* amorphous Al2O3 with 7.2 OH groups/nm², Ta atom (in C16H41N4Ta; bonded to 4 N, and to O of the surface) of reacted Ta(NtBu)(NEt2)3 (turned into C16H41N4Ta (with H2 from the slab, on O)), at a coverage of 0.45/nm²: PBEsol ΔSCF on r2SCAN+rVV10 geometries (remark: not checked against measurements; one small patch, and a learned potential made the glass; the surface is metastable, as it has a lower form; other products may be lower; less sure for a transition metal in a compound) core-level Ta 4f7/2 binding-energy shift (relative to Ta bonded to 4 N in gaseous Ta(NtBu)(NEt2)3) 0.69 eV
* distorted, bare (100) slab of cubic TaN, surface Ta atom (bonded to 5 N, and to N of the adsorbate; 0.5 Å below the adsorbate-free surface's top heavy atom) beside intact adsorbed N2, at a coverage of 0.65/nm²: r2SCAN ΔSCF on r2SCAN+rVV10 geometries (remark: its lab check passed, but had no case like this; the thin slab distorts; the surface is metastable, as it has a lower form; the slab is probably too thin, so it may be 0.4 eV off) ΔBE(Ta 4f7/2) vs. the substrate peak -0.22 eV, ΔBE_initial(Ta 4f7/2) vs. substrate peak -0.41 eV, final-state (screening) contribution to the Ta 4f7/2 binding energy shift from the substrate line 0.19 eV
* fluorinated monoclinic HfO2(-111) surface (18.3 F/nm²), Ta atom (bonded to 5 N) of intact adsorbed Ta(NMe2)5, at a coverage of 0.76/nm²: HSE06 ΔSCF on r2SCAN+rVV10 geometries (remark: not checked against measurements; the surface is metastable, as it has a lower form; a bond of the surface opens; less sure for a transition metal in a compound) Ta 4f7/2 BE shift referenced to Ta bonded to 5 N in the free pentakis(dimethylamino)tantalum molecule 3.56 eV